Simulation summary

* film of Pnma BaCO$_{3}$(101) on P6$_{3}$mc GaN(11$\bar{2}$0), coincidence cell 2: r²SCAN+rVV10 W$_{sep}$ 0.783 J/m^2, d$_{min}$ (film–substrate) 1.97 Å, interfacial dipole -1.84 eV
* film of Pnma BaBr$_{2}$(101) on R$\bar{3}$m RbYS$_{2}$(10$\bar{1}$1): r²SCAN+rVV10 W$_{sep}$ 0.536 J/m^2, d$_{min}$ (film–substrate) 3.00 Å, interfacial dipole 1.55 eV
* Pnma GeS(001) on R-3c AlF3(01-12): r²SCAN+rVV10 W$_{sep}$ 0.223 J/m^2, d$_{min}$ (film–substrate) 2.66 Å, interfacial dipole -0.854 eV
* I4/m CsAgO(110)/P6$_{3}$/mmc MoTe$_{2}$(0001) heterojunction: r²SCAN+rVV10 with HSE06 band edges valence band discontinuity ΔE$_{v}$ (positive if higher in the film) 0.199 eV, conduction band discontinuity ΔE$_{c}$ (positive if higher in the film) 1.72 eV
* In$_{0.0625}$Al$_{0.375}$Ga$_{0.5625}$As/AlAs heterojunction grown on GaAs(001): HSE06 + spin-orbit coupling conduction band discontinuity ΔE$_{c}$ (positive if higher in the second layer) -0.169 eV, valence band discontinuity ΔE$_{v}$ (positive if higher in the first layer) 0.401 eV, calculated band gap of the first layer 1.74 eV, calculated band gap of the second layer 1.97 eV
* GaP/GaAs heterojunction grown on GaAs$_{0.75}$P$_{0.25}$(110): HSE06 + spin-orbit coupling conduction band discontinuity ΔE$_{c}$ (positive if higher in the second layer) -0.112 eV, valence band discontinuity ΔE$_{v}$ (positive if higher in the first layer) -0.455 eV, calculated band gap of the first layer 1.94 eV, calculated band gap of the second layer 1.38 eV
* R-3m Sb2Te2Se(0001) on P63/mmc MoSe2(0001): r²SCAN+rVV10 with HSE06 band edges valence band discontinuity ΔE$_{v}$ (positive if higher in the film) 0.478 eV, conduction band discontinuity ΔE$_{c}$ (positive if higher in the film) -0.716 eV
* P63/mmc RhTe(10-10) on P-4m2 AlGaAs2(100) [zincblende (110)]: r²SCAN+rVV10 d$_{min}$ (film–substrate) 2.51 Å, interfacial dipole 0.223 eV
* film of P2/c InNbO$_{4}$(010) on P4$_{2}$/mnm MnF$_{2}$(100): r²SCAN+rVV10 W$_{sep}$ 0.752 J/m^2, d$_{min}$ (film–substrate) 2.12 Å, interfacial dipole -0.601 eV
* P-6m2 LiPd(10-10) on R-3m CsICl2(01-12): r²SCAN+rVV10 (remark: this method failed a lab check: work of separation) W$_{sep}$ 2.12 J/m^2
* P$\bar{3}$m1 SrMg$_{2}$Bi$_{2}$(0001)/P$\bar{3}$m1 SnS$_{2}$(0001) heterojunction: r²SCAN+rVV10 with HSE06 band edges valence band discontinuity ΔE$_{v}$ (positive if higher in the film) 2.53 eV, conduction band discontinuity ΔE$_{c}$ (positive if higher in the film) 0.813 eV
* OsAl2 in I4/mmm: r²SCAN calculated E$_{g}$ (direct) 1.46 eV
* CaZrSb in P4/nmm, tetragonal: r²SCAN D$_{calc}$ 5.23 g/cm³, signed distance to the hull of all other phases (positive above) 18 meV/atom, energy of cohesion 4.36 eV/atom, DOS at E$_{F}$ 0.27 per eV per atom
* P4$_{2}$/mnm GeO$_{2}$(110)/Ibam Ba$_{2}$ZnSb$_{2}$(110) heterojunction: r²SCAN+rVV10 with HSE06 band edges valence band discontinuity ΔE$_{v}$ (positive if higher in the film) -3.10 eV, conduction band discontinuity ΔE$_{c}$ (positive if higher in the film) 0.0360 eV
* F-43m GaSb(110) on I4/mmm OsAl2(101), fit 2: r²SCAN+rVV10 W$_{sep}$ 2.02 J/m^2, d$_{min}$ (film–substrate) 2.45 Å, interfacial dipole -0.100 eV
* antiperovskite Er$_{3}$AlC: r²SCAN elastic shear modulus 75 GPa, Young's modulus of elasticity 176 GPa
* Ta$_{3}$Al$_{2}$C in P4$_{1}$32, cubic: r²SCAN heat of formation -0.53 eV/atom
* P63/mmc Mg(10-10) on Cmc21 Ge2ON2(010): r²SCAN+rVV10 d$_{min}$ (film–substrate) 2.04 Å, interfacial dipole -0.886 eV
* Pt(111) bonded to antifluorite-type Li$_{2}$O(110): r²SCAN+rVV10 interfacial separation 2.30 Å
* film of Pnma SrHfO$_{3}$(001) on I$\bar{4}$2d CuInS$_{2}$(110): r²SCAN+rVV10 W$_{sep}$ 1.16 J/m^2, d$_{min}$ (film–substrate) 2.17 Å, interfacial dipole -0.245 eV
* C2/m Ga$_{2}$O$_{3}$(100)/I$\bar{4}$ ZnAl$_{2}$Te$_{4}$(100) heterojunction: r²SCAN+rVV10 with HSE06 band edges valence band discontinuity ΔE$_{v}$ (positive if higher in the film) -1.74 eV, conduction band discontinuity ΔE$_{c}$ (positive if higher in the film) 0.232 eV
* film of I$\bar{4}$2m Cu$_{2}$CdSnTe$_{4}$(001) on F$\bar{4}$3m SiC(100): r²SCAN+rVV10 d$_{min}$ (film–substrate) 2.08 Å, interfacial dipole -1.29 eV
* film of I4$_{1}$/amd Sn(100) on Fd$\bar{3}$m MgCu$_{2}$(111), coincidence cell 4: r²SCAN+rVV10 W$_{sep}$ 1.95 J/m^2, d$_{min}$ (film–substrate) 2.56 Å, work function of the film minus that of the substrate -0.411 eV
* P6222 NbSi2(0001) on P3121 GeO2(10-10): r²SCAN+rVV10 with HSE06 band edges (remark: this method failed a lab check: a barrier's change between two metals on one substrate) n-type SBH 1.33 eV, p-type SBH 4.10 eV
* film of Pm$\bar{3}$m TiRe(100) on Pm$\bar{3}$n W(100): r²SCAN+rVV10 W$_{sep}$ 6.42 J/m^2, d$_{min}$ (film–substrate) 2.52 Å, work function of the film minus that of the substrate -0.454 eV
* film of R$\bar{3}$m LaCuO$_{2}$(01$\bar{1}$2) on F$\bar{4}$3m ZnSe(110), coincidence cell 2: r²SCAN+rVV10 W$_{sep}$ 0.616 J/m^2, d$_{min}$ (film–substrate) 1.96 Å, interfacial dipole -1.09 eV
* P3$_{1}$21 Se(10$\bar{1}$0)/P6$_{3}$/mmc SrAgP(0001) heterojunction: r²SCAN+rVV10 with HSE06 band edges valence band discontinuity ΔE$_{v}$ (positive if higher in the film) -0.384 eV, conduction band discontinuity ΔE$_{c}$ (positive if higher in the film) 0.248 eV
* Pmc2$_{1}$ AlInN$_{2}$(110) [wurtzite (10-10)]/P4/nmm BiOI(001) heterojunction: r²SCAN+rVV10 with HSE06 band edges valence band discontinuity ΔE$_{v}$ (positive if higher in the film) 1.22 eV, conduction band discontinuity ΔE$_{c}$ (positive if higher in the film) 1.72 eV
* Pnma FeB(210) on Fm-3m Al(100): r²SCAN+rVV10 W$_{sep}$ 2.96 J/m^2, d$_{min}$ (film–substrate) 2.14 Å, work function of the film minus that of the substrate 0.839 eV
* I4/mmm Nd2O2Te(101) on I4/mmm Dy2O2Te(101), fit 2: r²SCAN+rVV10 with HSE06 band edges (remark: 4f levels left out) valence band discontinuity ΔE$_{v}$ (positive if higher in the film) -0.0662 eV, conduction band discontinuity ΔE$_{c}$ (positive if higher in the film) 0.439 eV
* film of C2/m CuAl(11$\bar{2}$) on Fm$\bar{3}$m ZrO$_{2}$(110): r²SCAN+rVV10 (remark: this method failed a lab check: work of separation) W$_{sep}$ 1.56 J/m^2
* film of P4/mmm FePt(001) on F$\bar{4}$3m CdS(100): r²SCAN+rVV10 (remark: this method failed a lab check: work of separation) W$_{sep}$ 2.54 J/m^2